Computed values

With r2SCAN+rVV10, we obtain for Li3TeSe3Cl in R3m a shear modulus of elasticity of 7 GPa and a modulus of elasticity in tension of 18 GPa.

With DFT (r2SCAN), we obtain for Y2Ru2Rh6Ge12N in Cmm2 (no spin) a V/N of 17.0 Å³/atom.

Calculations on HgGa4Sb4Te(0001) surface in R3m with r2SCAN+rVV10 (remark: may be polar) yield an E_surf of 0.50 J/m^2.

With r2SCAN+U, we obtain for MgFeGe2O6 in C2/c a magnetic moment of 0.00 μ_B/atom.

Calculations on Cr3MnAl2(001) surface in P4mm with DFT (r2SCAN) yield a r2SCAN-calculated energy of nondissociative adsorption of N2 of -0.67 eV.

Calculations on CsAgZrTe3 in Cmcm with r2SCAN+rVV10 yield a heat of formation of -0.94 eV atom⁻¹.

With hybrid DFT (HSE06), we obtain for AgAlTeS in Cc a computed bandgap energy of 2.41 eV.

With DFT (r2SCAN), we obtain for Sr3MnRuO7 in Cmcm a maximum atomic magnetic moment μ_max of 2.84 μB, a saturation magnetization of 0.00 T, an absolute spin polarisation at the Fermi level of 0.00 % and a magnetic energy difference ΔE = E_other − E_FM (lowest-energy other order) of -42 meV per magnetic atom.